Computed values

We ran PET-OMat-S (machine-learned potential) on a (100)-oriented surface of lanthanum scandium phosphide (LaScP) in I4/mmm, #139 (film thickness 4.2 Å) and found that its surface energy is 0.75 J m-2.

When Np$_4$SO$_3$ in Pm$\bar{3}$m, #221 is calculated with LDA+U (remark: doubtful), the theoretical band-gap energy is 0.00 eV.

When a (010)-oriented surface of strontium lanthanum oxide (SrLaO$_4$) in Cm, #8 (film thickness 4.1 Å) is calculated with TASK, the density of states within about 0.2 eV of the Fermi energy is 1.254 states/eV per atom.

When BiZn$_4$Sr$_4$As$_3$F$_4$ in I4mm, #107 is calculated with GGA-PBEsol, the bulk modulus B is 55 GPa.